First-principles data

| Compound | System | Method | sum of Hf atomic spin populations [electrons] | sum of Mn atomic spin populations [electrons] | sum of O atomic spin populations [electrons] |
|---|---|---|---|---|---|
| monoclinic HfO2 | Mn_Hf, q = 0, S = 3/2, approximately C1 symmetry | DD-PBE0 on HSE06 geometries | 0.02 | 3.06 | -0.09 |